Computed values

Within r2SCAN meta-GGA, Cs1 F3 Li2 in Cmc2_1 is found to have a r2SCAN electronic dielectric constant of 2.20.
I6 K2 Pd1 in P4/mnc was studied in HSE06 hybrid DFT, where its calculated min. direct gap equals 0.84 eV.
Within r2SCAN meta-GGA, Be1 Ho5 Ni3 in C2/m is found to have a formation energy ΔE_cp relative to the most competing phases of 29 meV atom⁻¹ and a DOS at the Fermi level of 0.71 per eV per atom.
B4 Ru1 U1 in Cmmm was studied in r2SCAN meta-GGA, where its atomic volume equals 10.2 Å^3/atom.
Within HSE06 hybrid DFT, Cu1 Li1 S1 in P1 is found to have a calculated min. direct gap of 2.24 eV, a theoretical density of 3.68 g/cc and a formation energy ΔE_cp relative to the most competing phases of 15 meV atom⁻¹.
Within r2SCAN+D4, actinium tribromide (AcBr3) in R-3 is found to have an enthalpy of formation of -2.21 eV/atom.
Os3 Si1 V4 in Im-3m was studied in r2SCAN meta-GGA, where its K_0 equals 240 GPa.
lithium azide (LiN3) in C2/m was studied in r2SCAN meta-GGA, where its atomic volume equals 10.7 Å^3/atom.
Ba2 Nb3 O9 in P4/mmm was studied in r2SCAN meta-GGA (remark: the magnetic order is undecided), where its maximum local magnetic moment equals 0.08 Bohr magnetons, its μ_0M equals 0.03 T, its absolute DOS spin polarization at E_F equals 13 % and its E(lowest non-FM order) − E(FM) equals 3 meV per magnetic atom.
Al1 B2 Ti2 in P-6m2 was studied in DFT (PBE), where its K_0 equals 157 GPa.
Within r2SCAN+rVV10, Ba1 O4 Sb2 in C2/c is found to have a net spin moment of 0.00 μ_B/atom.
Within r2SCAN meta-GGA, Pb3 Sn1 Te4 in P4/mmm is found to have a rigidity modulus of 27.2 GPa and a Young's modulus E of 67 GPa.
Be5 Os3 Si1 in P-62m was studied in r2SCAN meta-GGA, where its enthalpy of formation equals -0.24 eV/atom.
O3-sodium cobalt oxide was studied in r2SCAN meta-GGA, where its enthalpy of formation equals -1.58 eV/atom.
Within r2SCAN+rVV10, Hf1 La3 Sb5 in P-31m is found to have a net spin moment of 0.00 μ_B/atom.
dichromium triselenide (Cr2Se3) in R-3c was studied in r2SCAN meta-GGA, where its enthalpy of formation equals -0.82 eV/atom. Measurements on Cr2Se3 (γ) find a formation enthalpy of -246.7 kJ/mol (298 K).
Within r2SCAN meta-GGA, Mg2 N4 Os1 in I-42d is found to have an enthalpy of formation of -0.28 eV/atom.
Ga1 S2 Zr1 in P6_3/mmc was studied in r2SCAN meta-GGA, where its theoretical density equals 4.57 g/cc, its formation energy ΔE_cp relative to the most competing phases equals 218 meV atom⁻¹, its cohesive energy E_c equals 4.75 eV/atom and its DOS at the Fermi level equals 0.40 per eV per atom.
Within r2SCAN meta-GGA, Cu1 Ni2 O6 Te1 in C2/m is found to have an enthalpy of formation of -1.00 eV/atom.
Al1 O1 Y1 in P4/nmm was studied in DFT (PBE), where its net spin moment equals 0.00 μ_B/atom.
Within r2SCAN meta-GGA, Bi2 Eu1 Li2 Sr1 in P-3m1 is found to have an enthalpy of formation of -0.97 eV/atom.
Within r2SCAN meta-GGA, Au1 Cr1 Se2 in P6_3/mmc is found to have a calculated energy band gap of 0.71 eV.
Within r2SCAN meta-GGA, Cu4 Mn5 Ni6 Sb5 in I-4 is found to have a theoretical density of 8.65 g/cc, a formation energy ΔE_cp relative to the most competing phases of 212 meV atom⁻¹, a cohesive energy E_c of 3.69 eV/atom and a DOS at the Fermi level of 0.30 per eV per atom.
Within r2SCAN meta-GGA, K3NCl6 in P3 is found to have a net spin moment of 0.00 μ_B/atom.